Simulation summary

| formula | symmetry | case | theory | remark | result |
|---|---|---|---|---|---|
| Ag12Sn2BiSb | I4/mmm | - | r2SCAN | - | mean atomic volume 19.3 Å³/atom |
| AlGaP2S6Se2 | P1 | - | HSE06 | - | calculated energy gap 3.12 eV |
| Au8AgIn2 | Immm | - | r2SCAN+SOC | - | average DOS within approximately ±0.4 eV of the Fermi level 0.315 states/eV per atom |
| A15 Ta3Sn | - | As(Sn), substituted fraction x = 1/8 | r2SCAN | - | average DOS within approximately ±0.4 eV of the Fermi level 0.862 states/eV per atom |
| (110)-oriented RuPdGa2 surface | Fm-3m | 4.3 Å thick film | r2SCAN+SOC | - | average DOS within approximately ±0.2 eV of the Fermi level 0.559 states/eV per atom |
| CaLu2Po4 | P2/m | V(Po) (q = 0) (5-fold site), 28-atom supercell, referenced to the pure elements | HSE06 | doubtful: it includes the strain energy of another functional's geometry | formation energy 3.70 eV |
| ScInLa2Se6 | Pm | - | OFR2 | doubtful: it includes the strain energy of another functional's geometry | heat of formation -1.62 eV per atom |
| La5Pd5Zn2 | C2/m | V(Zn) (q = 0), 36-atom supercell, referenced to the pure elements | r2SCAN | - | formation energy 0.80 eV |
| NiAgCu2 | P4/mmm | Fe(Ni), substituted fraction x = 1/8 | r2SCAN | - | average DOS within approximately ±0.4 eV of the Fermi level 0.570 states/eV per atom; spin polarisation near the Fermi level -26.29 %; total spin magnetic moment of the cell 4.461 Bohr magnetons; largest atomic spin magnetic moment 3.256 Bohr magnetons |
| La2OS2 | Cmc21 | (010) surface, 22.9 Å film | HSE06 | - | IP 5.26 eV |
| MgScZnIn | F-43m | (110) surface, 16.8 Å film | HSE06 | - | vacuum work function 4.15 eV |
| ZrAgPdSn | F-43m | - | HSE06 | - | average DOS within approximately ±0.4 eV of the Fermi level 0.313 states/eV per atom |